Relaxed structures from a DFT study of interstitial Na at the Lomer edge dislocation in C (Fd-3m)

They can include metastable forms and reference structures, such as a clean host or a free molecule. Learned potentials proposed many of the starting structures, and made any amorphous part.

The defect in the dipole's cell (C560Na, net moment 1 μB), relaxed in r2SCAN:
561
Lattice="12.608 -12.6352 -1.2587 12.6073 12.6352 1.2585 0 0 10.0687" pbc="T T T"
C 12.625 -11.263 0.002
C 13.988 -10.377 0.001
C 11.489 -10.319 0.007
C 12.909 -7.663 0.001
C 15.441 -7.694 0.001
C 7.976 -7.565 0.001
C 10.439 -7.625 0.001
C 11.685 -6.755 0.001
C 14.184 -6.773 0.001
C 16.74 -6.794 0.002
C 6.721 -6.734 0
C 9.223 -6.737 0
C 5.482 -4.231 0
C 7.96 -4.23 0
C 10.392 -4.132 0
C 12.85 -4.072 0.001
C 15.381 -4.048 0.006
C 17.966 -4.029 0.027
C 20.62 -3.965 -0.012
C 6.722 -3.433 0
C 4.313 -3.304 0
C 9.13 -3.303 0
C 11.547 -3.19 0
C 14.04 -3.153 0.002
C 16.597 -3.114 0.01
C 19.233 -3.064 0.002
C 22.031 -3.067 -0.007
C 5.925 -0.848 0
C 7.521 -0.848 0
C 1.004 -0.465 0.001
C 3.506 -0.543 0
C 9.943 -0.544 0
C 12.451 -0.472 0
C 14.973 -0.427 0.001
C 23.712 -0.404 0.004
C 17.541 -0.322 0.014
C 21.209 -0.251 0.007
C 19.278 -2.091 1.236
C 20.95 -1.159 1.243
C 12.48 -12.153 1.26
C 14.07 -9.483 1.259
C 11.572 -9.431 1.261
C 12.872 -8.558 1.26
C 15.411 -8.604 1.259
C 10.407 -8.493 1.261
C 6.721 -5.899 1.259
C 9.221 -5.891 1.259
C 11.682 -5.873 1.259
C 14.179 -5.867 1.261
C 16.734 -5.873 1.268
C 19.318 -5.853 1.259
C 5.469 -5.066 1.258
C 7.973 -5.065 1.259
C 10.431 -5.001 1.259
C 12.899 -4.968 1.26
C 15.426 -4.957 1.263
C 18 -4.937 1.27
C 6.722 -2.624 1.258
C 4.38 -2.438 1.259
C 9.065 -2.437 1.259
C 11.459 -2.296 1.259
C 13.961 -2.255 1.26
C 16.551 -2.196 1.262
C 22.098 -2.175 1.255
C 5.638 -1.675 1.258
C 7.807 -1.674 1.258
C 3.321 -1.432 1.259
C 10.124 -1.432 1.258
C 12.594 -1.359 1.259
C 15.121 -1.312 1.261
C 23.548 -1.295 1.259
C 17.743 -1.2 1.262
C 5.172 1.19 1.258
C 8.274 1.191 1.258
C 2.543 1.313 1.259
C 10.906 1.313 1.258
C 13.439 1.363 1.259
C 15.913 1.435 1.261
C 22.776 1.465 1.269
C 18.243 1.678 1.268
C 20.437 1.695 1.272
C 6.721 2.075 1.258
C 3.978 2.184 1.259
C 9.466 2.187 1.258
C 12.067 2.258 1.258
C 14.578 2.3 1.259
C 16.979 2.44 1.262
C 21.697 2.458 1.267
C 19.335 2.631 1.262
C 5.421 4.9 1.259
C 8.013 4.907 1.258
C 10.602 4.951 1.258
C 13.141 4.971 1.258
C 15.615 5.003 1.259
C 18.076 5.067 1.259
C 6.714 5.844 1.259
C 9.295 5.859 1.258
C 11.86 5.868 1.258
C 14.365 5.877 1.258
C 16.828 5.894 1.258
C 15.657 8.503 1.259
C 10.645 8.609 1.259
C 13.194 8.567 1.26
C 14.503 9.447 1.259
C 12.007 9.494 1.258
C 12.618 -11.267 2.517
C 13.986 -10.378 2.517
C 11.482 -10.325 2.517
C 12.91 -7.663 2.518
C 15.441 -7.694 2.519
C 7.976 -7.564 2.517
C 10.439 -7.624 2.517
C 11.686 -6.754 2.517
C 14.184 -6.773 2.518
C 16.74 -6.793 2.52
C 6.721 -6.733 2.517
C 9.223 -6.737 2.517
C 5.481 -4.231 2.517
C 7.961 -4.23 2.517
C 10.394 -4.131 2.517
C 12.857 -4.071 2.518
C 15.397 -4.04 2.519
C 17.997 -3.982 2.518
C 20.635 -3.962 2.511
C 6.721 -3.433 2.517
C 4.311 -3.304 2.517
C 9.131 -3.303 2.517
C 11.551 -3.189 2.517
C 14.052 -3.15 2.518
C 16.63 -3.097 2.519
C 22.015 -3.08 2.514
C 19.313 -2.996 2.511
C 5.924 -0.848 2.517
C 7.521 -0.847 2.517
C 0.993 -0.468 2.518
C 3.501 -0.544 2.517
C 9.945 -0.544 2.517
C 12.456 -0.471 2.517
C 14.988 -0.425 2.518
C 23.68 -0.414 2.518
C 17.598 -0.316 2.519
C 21.074 -0.303 2.515
C 5.003 0.312 2.517
C 8.442 0.313 2.517
C 2.4 0.428 2.517
C 11.047 0.428 2.517
C 13.58 0.476 2.517
C 16.094 0.545 2.518
C 22.583 0.564 2.52
C 18.534 0.841 2.518
C 20.143 0.851 2.518
C 6.721 2.999 2.517
C 4.043 3.088 2.518
C 9.399 3.092 2.517
C 11.983 3.153 2.517
C 14.489 3.193 2.517
C 16.915 3.305 2.519
C 21.752 3.316 2.521
C 19.331 3.437 2.519
C 5.407 3.969 2.518
C 8.032 3.974 2.517
C 10.636 4.038 2.517
C 13.182 4.074 2.517
C 15.65 4.133 2.518
C 18.088 4.232 2.518
C 20.573 4.236 2.518
C 16.829 6.741 2.517
C 9.294 6.79 2.515
C 11.861 6.776 2.517
C 14.366 6.76 2.517
C 15.618 7.633 2.517
C 8.008 7.739 2.512
C 10.607 7.695 2.516
C 13.147 7.67 2.517
C 14.593 10.34 2.518
C 12.09 10.388 2.518
C 13.462 11.28 2.518
C 12.48 -12.153 3.774
C 14.069 -9.484 3.774
C 11.572 -9.431 3.772
C 12.871 -8.558 3.773
C 15.409 -8.606 3.775
C 10.406 -8.493 3.772
C 6.721 -5.899 3.775
C 9.221 -5.891 3.775
C 11.683 -5.873 3.775
C 14.182 -5.865 3.775
C 16.741 -5.861 3.775
C 19.323 -5.846 3.775
C 5.468 -5.066 3.775
C 7.973 -5.065 3.775
C 10.432 -5 3.775
C 12.901 -4.967 3.775
C 15.433 -4.951 3.775
C 18.021 -4.91 3.775
C 6.722 -2.624 3.775
C 4.378 -2.438 3.775
C 9.065 -2.437 3.775
C 11.461 -2.296 3.775
C 13.968 -2.254 3.775
C 16.568 -2.189 3.775
C 22.083 -2.179 3.775
C 19.312 -2.075 3.775
C 5.637 -1.675 3.775
C 7.807 -1.674 3.775
C 3.319 -1.432 3.775
C 10.126 -1.432 3.775
C 12.597 -1.359 3.775
C 15.129 -1.31 3.775
C 23.533 -1.3 3.775
C 17.765 -1.194 3.775
C 20.901 -1.179 3.775
C 5.171 1.189 3.775
C 8.274 1.191 3.775
C 2.54 1.312 3.775
C 10.906 1.313 3.775
C 13.44 1.363 3.775
C 15.917 1.434 3.775
C 22.755 1.447 3.775
C 18.247 1.671 3.775
C 20.424 1.678 3.775
C 6.722 2.075 3.775
C 3.977 2.184 3.776
C 9.466 2.187 3.775
C 12.068 2.258 3.775
C 14.579 2.3 3.775
C 16.983 2.435 3.775
C 21.685 2.446 3.775
C 19.333 2.624 3.775
C 5.422 4.902 3.777
C 8.014 4.908 3.776
C 10.602 4.952 3.775
C 13.141 4.971 3.775
C 15.615 5.004 3.775
C 18.075 5.068 3.775
C 6.717 5.847 3.776
C 9.295 5.86 3.775
C 11.86 5.868 3.775
C 14.365 5.877 3.775
C 16.828 5.895 3.775
C 15.655 8.503 3.776
C 10.641 8.608 3.775
C 13.189 8.567 3.776
C 14.498 9.446 3.776
C 11.994 9.492 3.775
C 12.624 -11.264 5.031
C 13.988 -10.378 5.032
C 11.489 -10.319 5.026
C 12.909 -7.664 5.032
C 15.441 -7.694 5.031
C 7.976 -7.565 5.032
C 10.438 -7.625 5.032
C 11.686 -6.755 5.032
C 14.184 -6.774 5.032
C 16.74 -6.793 5.03
C 6.722 -6.734 5.033
C 9.223 -6.737 5.033
C 5.481 -4.231 5.034
C 7.961 -4.23 5.034
C 10.394 -4.131 5.034
C 12.857 -4.071 5.033
C 15.397 -4.04 5.032
C 17.997 -3.982 5.033
C 20.635 -3.962 5.039
C 6.721 -3.433 5.034
C 4.311 -3.304 5.034
C 9.131 -3.303 5.034
C 11.551 -3.189 5.033
C 14.052 -3.15 5.033
C 16.63 -3.097 5.031
C 22.015 -3.08 5.036
C 19.313 -2.996 5.04
C 5.924 -0.848 5.034
C 7.521 -0.847 5.034
C 0.993 -0.468 5.033
C 3.501 -0.544 5.034
C 9.945 -0.544 5.034
C 12.456 -0.471 5.033
C 14.988 -0.425 5.033
C 23.679 -0.414 5.032
C 17.597 -0.316 5.032
C 21.074 -0.303 5.036
C 5.003 0.312 5.034
C 8.442 0.313 5.034
C 2.4 0.428 5.033
C 11.047 0.428 5.034
C 13.58 0.476 5.033
C 16.094 0.545 5.032
C 22.583 0.564 5.031
C 18.534 0.841 5.032
C 20.143 0.851 5.032
C 6.721 2.999 5.034
C 4.042 3.088 5.034
C 9.399 3.092 5.034
C 11.983 3.153 5.034
C 14.489 3.193 5.033
C 16.915 3.305 5.032
C 21.751 3.316 5.03
C 19.331 3.437 5.031
C 5.407 3.969 5.034
C 8.032 3.974 5.034
C 10.636 4.039 5.034
C 13.182 4.074 5.034
C 15.65 4.133 5.033
C 18.088 4.232 5.033
C 20.573 4.236 5.032
C 16.828 6.742 5.034
C 9.295 6.79 5.034
C 11.861 6.776 5.034
C 14.366 6.761 5.034
C 15.617 7.633 5.034
C 8.01 7.739 5.034
C 10.606 7.695 5.034
C 13.145 7.67 5.034
C 14.589 10.339 5.034
C 12.081 10.386 5.034
C 13.456 11.279 5.034
C 12.49 -12.152 6.29
C 14.07 -9.483 6.292
C 11.572 -9.431 6.29
C 12.872 -8.558 6.291
C 15.411 -8.604 6.291
C 10.408 -8.492 6.29
C 6.721 -5.899 6.292
C 9.221 -5.892 6.292
C 11.682 -5.874 6.291
C 14.179 -5.868 6.289
C 16.734 -5.873 6.283
C 19.318 -5.853 6.291
C 5.469 -5.067 6.292
C 7.973 -5.066 6.292
C 10.431 -5.001 6.292
C 12.898 -4.968 6.291
C 15.426 -4.958 6.287
C 18 -4.937 6.28
C 6.722 -2.624 6.292
C 4.38 -2.438 6.292
C 9.065 -2.437 6.292
C 11.459 -2.297 6.292
C 13.961 -2.256 6.291
C 16.551 -2.196 6.288
C 22.098 -2.175 6.295
C 19.278 -2.091 6.315
C 5.638 -1.675 6.292
C 7.807 -1.674 6.292
C 3.321 -1.432 6.292
C 10.124 -1.432 6.292
C 12.594 -1.359 6.291
C 15.121 -1.312 6.29
C 23.548 -1.296 6.291
C 17.743 -1.201 6.288
C 20.95 -1.159 6.307
C 5.171 1.189 6.292
C 8.274 1.191 6.292
C 2.542 1.313 6.292
C 10.906 1.313 6.292
C 13.439 1.363 6.292
C 15.913 1.435 6.29
C 22.776 1.465 6.281
C 18.243 1.678 6.282
C 20.436 1.695 6.279
C 6.722 2.074 6.292
C 3.978 2.184 6.292
C 9.466 2.187 6.292
C 12.067 2.258 6.292
C 14.578 2.3 6.292
C 16.979 2.44 6.288
C 21.697 2.458 6.283
C 19.335 2.631 6.289
C 5.422 4.901 6.291
C 8.013 4.908 6.292
C 10.603 4.952 6.293
C 13.141 4.97 6.292
C 15.615 5.003 6.292
C 18.076 5.067 6.291
C 6.717 5.847 6.292
C 9.295 5.86 6.293
C 11.86 5.868 6.293
C 14.365 5.877 6.292
C 16.828 5.894 6.292
C 15.655 8.503 6.292
C 10.641 8.608 6.293
C 13.189 8.567 6.292
C 14.498 9.446 6.292
C 11.994 9.492 6.292
C 15.441 -7.694 7.55
C 16.74 -6.794 7.549
C 12.85 -4.073 7.549
C 15.381 -4.048 7.544
C 17.966 -4.029 7.523
C 14.04 -3.153 7.549
C 16.597 -3.114 7.541
C 19.233 -3.064 7.548
C 1.004 -0.465 7.55
C 14.973 -0.427 7.55
C 23.712 -0.404 7.546
C 17.541 -0.322 7.536
C 21.209 -0.251 7.543
C 16.083 0.543 7.548
C 22.62 0.591 7.529
C 18.496 0.866 7.522
C 20.213 0.896 7.519
C 16.915 3.305 7.549
C 21.754 3.32 7.547
C 19.332 3.438 7.549
C 20.574 4.237 7.55
C 12.09 10.388 7.55
C 13.462 11.28 7.55
C 12.626 -11.263 7.551
C 13.989 -10.377 7.551
C 11.489 -10.32 7.551
C 12.909 -7.664 7.551
C 7.976 -7.565 7.551
C 10.439 -7.625 7.551
C 11.686 -6.755 7.551
C 14.184 -6.773 7.55
C 6.722 -6.734 7.551
C 9.223 -6.738 7.551
C 5.482 -4.231 7.551
C 7.961 -4.231 7.551
C 10.392 -4.132 7.55
C 20.62 -3.965 7.563
C 6.722 -3.433 7.551
C 4.313 -3.304 7.551
C 9.13 -3.304 7.551
C 11.547 -3.19 7.55
C 22.031 -3.067 7.558
C 5.925 -0.848 7.551
C 7.521 -0.848 7.551
C 3.506 -0.544 7.551
C 9.943 -0.544 7.551
C 12.451 -0.472 7.55
C 5.004 0.312 7.551
C 8.442 0.313 7.551
C 2.404 0.428 7.55
C 11.046 0.427 7.551
C 13.576 0.474 7.55
C 6.721 2.999 7.551
C 4.043 3.088 7.55
C 9.399 3.092 7.551
C 11.983 3.153 7.551
C 14.49 3.192 7.551
C 5.407 3.969 7.55
C 8.032 3.973 7.551
C 10.636 4.038 7.551
C 13.182 4.074 7.551
C 15.651 4.133 7.55
C 18.088 4.232 7.55
C 16.829 6.741 7.551
C 9.294 6.789 7.553
C 11.861 6.776 7.551
C 14.366 6.76 7.55
C 15.618 7.633 7.551
C 8.008 7.739 7.556
C 10.607 7.695 7.552
C 13.147 7.67 7.551
C 14.593 10.34 7.55
C 12.49 -12.152 8.812
C 14.07 -9.483 8.81
C 11.572 -9.431 8.812
C 12.872 -8.558 8.81
C 15.411 -8.604 8.81
C 10.408 -8.491 8.812
C 6.721 -5.899 8.81
C 9.221 -5.892 8.81
C 11.681 -5.874 8.81
C 14.179 -5.867 8.81
C 16.735 -5.871 8.81
C 19.316 -5.856 8.81
C 5.469 -5.066 8.81
C 7.973 -5.066 8.81
C 10.43 -5.001 8.81
C 12.898 -4.968 8.81
C 15.426 -4.957 8.81
C 18.003 -4.936 8.81
C 6.723 -2.625 8.81
C 4.383 -2.438 8.81
C 9.063 -2.438 8.81
C 11.452 -2.297 8.81
C 13.939 -2.256 8.81
C 18.991 -2.331 8.81
C 16.469 -2.213 8.81
C 22.203 -2.151 8.81
C 5.64 -1.675 8.81
C 7.806 -1.675 8.81
C 3.327 -1.432 8.81
C 10.122 -1.432 8.81
C 12.585 -1.361 8.81
C 15.09 -1.321 8.81
C 17.617 -1.285 8.81
C 23.604 -1.303 8.81
C 21.25 -1.066 8.81
Na 19.406 -0.435 8.809
C 5.172 1.19 8.81
C 8.274 1.19 8.81
C 2.543 1.313 8.81
C 10.906 1.313 8.81
C 13.439 1.362 8.81
C 15.914 1.433 8.81
C 22.775 1.465 8.81
C 18.245 1.682 8.81
C 20.442 1.708 8.81
C 6.721 2.074 8.81
C 3.978 2.184 8.809
C 9.466 2.187 8.81
C 12.067 2.257 8.81
C 14.578 2.299 8.81
C 16.979 2.44 8.81
C 21.701 2.463 8.81
C 19.335 2.633 8.81
C 5.421 4.9 8.809
C 8.013 4.907 8.809
C 10.603 4.951 8.81
C 13.142 4.97 8.81
C 15.615 5.003 8.81
C 18.076 5.067 8.81
C 6.714 5.844 8.809
C 9.295 5.859 8.81
C 11.86 5.868 8.81
C 14.365 5.877 8.81
C 16.828 5.894 8.81
C 15.657 8.503 8.809
C 10.645 8.609 8.809
C 13.194 8.566 8.808
C 14.503 9.447 8.809
C 12.007 9.494 8.809
C 5.004 0.312 10.069
C 8.442 0.313 10.068
C 2.404 0.428 10.069
C 11.046 0.428 10.069
C 13.576 0.474 10.069
C 16.083 0.543 10.071
C 22.62 0.591 10.09
C 18.496 0.866 10.097
C 20.213 0.896 10.1
C 6.721 2.998 10.068
C 4.043 3.088 10.068
C 9.399 3.092 10.068
C 11.983 3.153 10.068
C 14.49 3.192 10.069
C 16.915 3.305 10.07
C 21.754 3.32 10.072
C 19.332 3.438 10.07
C 5.406 3.968 10.068
C 8.031 3.973 10.068
C 10.636 4.038 10.068
C 13.182 4.074 10.068
C 15.651 4.133 10.069
C 18.088 4.232 10.069
C 20.574 4.237 10.069
C 16.829 6.741 10.068
C 9.294 6.789 10.068
C 11.861 6.777 10.068
C 14.366 6.76 10.068
C 15.618 7.633 10.068
C 8.005 7.734 10.068
C 10.607 7.697 10.068
C 13.147 7.671 10.068
C 14.605 10.341 10.068
C 12.13 10.393 10.068
C 13.479 11.279 10.068
